First-principles data

We ran r2SCAN+rVV10 on layered hexagonal (held flat) AlN with Mg on 25% of the cation sites and Hf on 25% of the cation sites, with the dopants filling adjacent basal planes in turn (stress-free, Al24Mg12Hf12N48 cell) and found that its ECN(Mg) is 4.5, its average bond distance of Mg to its bonded neighbors is 2.090 angstrom, its ECN(Hf) is 4.7, its average bond distance of Hf to its bonded neighbors is 2.073 angstrom, its ECN(Al) is 4.6 and its average bond distance of Al to its bonded neighbors is 2.000 angstrom.